Task: estimate the r2SCAN result for the (10-1) facet of Fe1 O6 Ru1 Sr2 in C2/m (remark: may be polar).
Answer: E_surf 1.35 J m⁻²

Task: estimate the r2SCAN result for Be6 Cu20 Si1 in Fm-3m.
Answer: bulk modulus 159 GPa

Q: What does r2SCAN give for Fe4Rh3Ir9 in P-42m?
A: The calculated electronic band gap is 0.00 eV.

Q: What does r²SCAN+rVV10 give for Cl7 Sb1 Zn1 in C2/m?
A: The calculated Eg^dir is 1.49 eV.

Task: estimate the r2SCAN result for MnAlB4 in I-4m2.
Answer: D_calc 4.31 g cm⁻³, signed distance to the hull of all other phases (positive above) 128 meV atom⁻¹, atomisation energy per atom 5.34 eV per atom and Fermi-level density of states 0.22 per eV per atom

Q: What does r²SCAN+rVV10 give for silicon monotelluride in Cmc2_1?
A: The magnetization M is 0.00 μB/atom.

Task: estimate the r2SCAN result for Mn4 N4 Ti1 in P-43m.
Answer: formation enthalpy -0.60 eV per atom

Task: estimate the r²SCAN, harmonic result for As1 Ga1 Se1 in Pm.
Answer: softest optical mode frequency at the Γ point (r2SCAN, negative for an unstable mode) 66 cm⁻¹, r2SCAN wavenumber of the highest optical mode at Γ excluding the non-analytical term 287 cm⁻¹, lowest phonon frequency at cell-doubling wave vectors from r2SCAN (negative values denote imaginary modes) 23 cm⁻¹, r2SCAN most negative phonon frequency (0 if no imaginary modes) 0 cm⁻¹, upper limit of the r2SCAN phonon spectrum 296 cm⁻¹ and mode-averaged phonon frequency ω_avg from the r2SCAN meta-GGA 160 cm⁻¹

Task: estimate the r²SCAN+rVV10 result for Cr4Sb2P3 in P21/m.
Answer: magnetization M 0.00 μB/atom

Q: What does r2SCAN give for YFe2B2 in I4/mmm?
A: The modulus of elasticity in shear is 86 GPa and the E-modulus is 215 GPa.

Q: What does r2SCAN give for Cu1 Mg1 Mo2 N3 in P3m1?
A: The formation enthalpy is -0.70 eV per atom.

Task: estimate the r2SCAN result for Cu4 Ni1 Pd3 in Im-3m.
Answer: formation enthalpy -0.04 eV per atom

Task: estimate the HSE06 result for MnAlZrO5 in Cmc21.
Answer: formation enthalpy -2.86 eV per atom

Task: estimate the r2SCAN result for Ca1 Fe1 In1 in P-62m.
Answer: highest magnetic moment on any atom 2.94 Bohr magnetons, magnetic polarization J 0.00 T, spin polarization ratio at the Fermi energy (absolute value) 0.00 % and FM stabilisation energy against the most favourable competing order -14 meV per magnetic atom

Task: estimate the r2SCAN result for Ca2 Co1 Fe2 N3 in Pccn.
Answer: highest magnetic moment on any atom 2.22 Bohr magnetons, magnetic polarization J 0.00 T and FM stabilisation energy against the most favourable competing order -240 meV per magnetic atom

Q: What does r2SCAN give for B1 Be9 N1 O9 in Pmm2?
A: The modulus of elasticity in shear is 179 GPa and the E-modulus is 428 GPa.

Task: estimate the r2SCAN result for As1 Co3 Fe3 Li1 P3 in P-6m2.
Answer: modulus of elasticity in shear 89 GPa and E-modulus 224 GPa

Task: estimate the r2SCAN result for Co1 Mo2 Sn1 in P3.
Answer: calculated electronic band gap 0.00 eV

Q: What does r²SCAN+rVV10 give for P1 Rh1 W1 in Pnma (no spin)?
A: The cell volume per atom is 13.5 Å3/atom.

Task: estimate the r2SCAN result for Sr2YF7 in P63/mmc.
Answer: D_calc 4.47 g cm⁻³, signed distance to the hull of all other phases (positive above) 127 meV atom⁻¹ and atomisation energy per atom 5.62 eV per atom

Q: What does r2SCAN give for D019 Co3Pt?
A: The cell volume per atom is 12.0 Å3/atom.

Task: estimate the r2SCAN result for Ca1 F2 O1 Pt1 in Pmm2.
Answer: cell volume per atom 13.4 Å3/atom

Task: estimate the r²SCAN+rVV10 result for Cu2Sn2O5 in P1.
Answer: formation enthalpy -1.43 eV per atom

Q: What does r²SCAN+rVV10 give for Ag1 Ni1 P1 S4 in P2_1/c?
A: The magnetization M is 0.00 μB/atom.

Q: What does r²SCAN+U give for CuFe2O4 in C2/m?
A: The magnetization M is 0.00 μB/atom.
When CuFe2O4 (spinel, Fd-3m) is measured, the saturation moment per atom is 0.186 μB (0 K).

Task: estimate the r2SCAN result for Ge4 Mn3 Mo1 Sm2 in P-4m2.
Answer: D_calc 7.58 g cm⁻³, signed distance to the hull of all other phases (positive above) 24 meV atom⁻¹ and Fermi-level density of states 0.51 per eV per atom

Task: estimate the r2SCAN result for Ir4 Si3 in Pnma.
Answer: cell volume per atom 14.0 Å3/atom

Q: What does r²SCAN+U give for Y2Mn2O5 in Pnnm?
A: The magnetization M is 0.00 μB/atom.

Q: What does PBEsol give for Ag1 Mn1 Pd4 in P4/mmm?
A: The cell volume per atom is 14.7 Å3/atom.

Task: estimate the r²SCANh result for chalcopyrite magnesium silicon phosphide.
Answer: calculated Eg^dir 2.08 eV, D_calc 2.29 g cm⁻³ and signed distance to the hull of all other phases (positive above) -78 meV atom⁻¹
Measurements on MgSiP2 (I-42d) find a band gap of 2.03 eV (chalcopyrite) and a density of 2.3 g/cm³ (chalcopyrite, 298 K, X-ray).

Q: What does r2SCAN give for Al1 Ge1 Mn2 in P4/mmm?
A: The modulus of elasticity in shear is 31 GPa and the E-modulus is 82 GPa.

Task: estimate the r2SCAN result for the (110) facet of Mn5 Pd1 Pt4 in C2/m.
Answer: work function Φ 4.40 eV